Simulation summary

the gas-phase dissociative electron attachment e⁻ + FeCl2(CO)2 → FeCl2(CO)⁻ + CO | CCSD(T)//ωB97X-D3(BJ) (remark: not checked against measurements; spin-contaminated) | 0 K thermochemical threshold energy -1.81 eV
gas-phase electron-impact dipolar dissociation of W(CO)$_{5}$(C5H5N) to W(CO)$_{5}$⁻ + C5H5N⁺ + e⁻, py: pyridine | B2GP-PLYP-D3(BJ)//ωB97X-D3(BJ) (remark: not checked against measurements) | 0 K thermochemical threshold energy 8.81 eV
gas-phase dissociative ionization e⁻ + CoEt(CO)4 → Co(CO)4⁺ + C2H5 + 2 e⁻ | ωB97M-V//ωB97X-D3(BJ) (remark: not checked against measurements; far from the other functionals; the double hybrid and the other functionals disagree; a ground state's spin is unsure) | 0 K thermochemical threshold energy 8.48 eV
gas-phase dissociative ionization e⁻ + Co(CO)2(NO)(SMe2) → Co(CO)(NO)(SMe2)⁺ + CO + 2 e⁻ | ωB97M-V//ωB97X-D3(BJ) (remark: not checked against measurements; far from the other functionals; spin-contaminated) | 0 K thermochemical threshold energy 7.58 eV
gas-phase ion-pair formation e⁻ + V(NtBu)H3 → V(NtBu)H2⁺ (rearranged) + H⁻ + e⁻ | ωB97M-V//ωB97X-D3(BJ) (remark: not checked against measurements; unsure, as CCSD(T) disagrees; the double hybrid and the other functionals disagree) | 0 K thermochemical threshold energy 7.38 eV
gas-phase dissociative electron attachment e⁻ + AsMe2(SiMe3) → AsMe(SiMe3) + CH3⁻ | r2SCAN-D4//ωB97X-D3(BJ) (remark: not checked against measurements) | 0 K thermochemical threshold energy 2.58 eV
gas-phase ion-pair formation e⁻ + WO2(NEt2)2 → WO(NEt2)2⁺ + O⁻ + e⁻ | B2GP-PLYP-D3(BJ)//ωB97X-D3(BJ) (remark: not checked against measurements) | 0 K thermochemical threshold energy 12.00 eV
gas-phase dissociative ionization e⁻ + Cu(thd)2 → Cu(thd)⁺ + thd + 2 e⁻, thd: 2,2,6,6-tetramethyl-3,5-heptanedionato | PBE0-D3(BJ)//ωB97X-D3(BJ) (remark: not checked against measurements) | 0 K thermochemical threshold energy 10.60 eV
gas-phase dissociative electron attachment e⁻ + Si(OMe)3(dmp) → Si(OMe)3 + dmp⁻, dmp: 3-dimethylaminopropyl | B2GP-PLYP-D3(BJ)//ωB97X-D3(BJ) (remark: not checked against measurements) | 0 K thermochemical threshold energy 4.02 eV
gas-phase dissociative electron attachment e⁻ + Cu(acac)(thf) → Cu(thf) + acac⁻, acac: acetylacetonato, thf: tetrahydrofuran | B2GP-PLYP-D3(BJ)//ωB97X-D3(BJ) (remark: not checked against measurements) | 0 K thermochemical threshold energy 1.35 eV
gas-phase dissociative electron attachment e⁻ + CoCp(C4H6) → Co(C4H6)⁻ + Cp, ligand: butadiene | r2SCAN-D4//ωB97X-D3(BJ) (remark: not checked against measurements; the double hybrid and the other functionals disagree; a ground state's spin is unsure) | 0 K thermochemical threshold energy 3.76 eV
gas-phase dissociative ionization e⁻ + BMe2(OtBu) → BMe2 + OtBu⁺ (rearranged) + 2 e⁻ | CCSD(T)//ωB97X-D3(BJ) (remark: not checked against measurements) | 0 K thermochemical threshold energy 11.78 eV
gas-phase dissociative ionization e⁻ + YCl3(PMe3) → YCl3 + PMe3⁺ + 2 e⁻ | PBE0-D3(BJ)//ωB97X-D3(BJ) (remark: not checked against measurements) | 0 K thermochemical threshold energy 9.13 eV
gas-phase dissociative ionization e⁻ + Hf(SiCl3)(NMe2)3 → Hf(NMe2)3⁺ + SiCl3 + 2 e⁻ | r2SCAN-D4//ωB97X-D3(BJ) (remark: not checked against measurements) | 0 K thermochemical threshold energy 8.58 eV
the gas-phase ion-pair formation e⁻ + W(CO)5(thf) → W(CO)5⁻ + THF⁺ + e⁻, thf: tetrahydrofuran | B2GP-PLYP-D3(BJ)//ωB97X-D3(BJ) (remark: not checked against measurements) | 0 K thermochemical threshold energy 8.61 eV
the gas-phase dissociative ionization e⁻ + WOCl4(py) → WCl4(py) + O⁺ + 2 e⁻, py: pyridine | B2GP-PLYP-D3(BJ)//ωB97X-D3(BJ) (remark: not checked against measurements) | 0 K thermochemical threshold energy 19.80 eV
the gas-phase dissociative electron attachment e⁻ + Sc(vinyl)3 → Sc(vinyl)2 + C2H3⁻ | r2SCAN-D4//ωB97X-D3(BJ) (remark: not checked against measurements) | 0 K thermochemical threshold energy 2.95 eV
gas-phase ion-pair formation e⁻ + CrCp(CO)2(NO) → Cr(CO)2(NO)⁺ + Cp⁻ + e⁻ | r2SCAN-D4//ωB97X-D3(BJ) (remark: not checked against measurements; the double hybrid and the other functionals disagree; a ground state's spin is unsure) | 0 K thermochemical threshold energy 10.61 eV
gas-phase dissociative electron attachment e⁻ + S(NHMe)(NEtMe) → S(NHMe)⁻ + NEtMe | ωB97M-V//ωB97X-D3(BJ) (remark: not checked against measurements) | 0 K thermochemical threshold energy 1.02 eV
gas-phase dissociative ionization e⁻ + V(NtBu)I3 → V(NtBu)I2⁺ + I + 2 e⁻ | PBE0-D3(BJ)//ωB97X-D3(BJ) (remark: not checked against measurements; includes a large, rough spin-orbit shift) | 0 K thermochemical threshold energy 10.33 eV
the gas-phase dissociative electron attachment e⁻ + B(CH2tBu)Cl2 → BCl2 + CH2tBu⁻ | CCSD(T)//ωB97X-D3(BJ) (remark: not checked against measurements) | 0 K thermochemical threshold energy 4.25 eV
gas-phase dissociative ionization e⁻ + Co(C2Me2)(CO)2(NO) → Co(C2Me2)(CO)(NO)⁺ + CO + 2 e⁻, C2Me2: 2-butyne | B2GP-PLYP-D3(BJ)//ωB97X-D3(BJ) (remark: not checked against measurements) | 0 K thermochemical threshold energy 8.18 eV
the gas-phase dissociative electron attachment e⁻ + Nb(O)H(OiPr)2 → NbH(OiPr)2⁻ + O | B2GP-PLYP-D3(BJ)//ωB97X-D3(BJ) (remark: not checked against measurements; a ground state's spin is unsure; spin-contaminated; an electronic state is unsure) | 0 K thermochemical threshold energy 7.88 eV
gas-phase dissociative ionization e⁻ + Pd(OH)(Me-amd) → Pd(Me-amd)⁺ + OH + 2 e⁻, Me-amd: N,N'-dimethylacetamidinato | r2SCAN-D4//ωB97X-D3(BJ) (remark: not checked against measurements) | 0 K thermochemical threshold energy 9.60 eV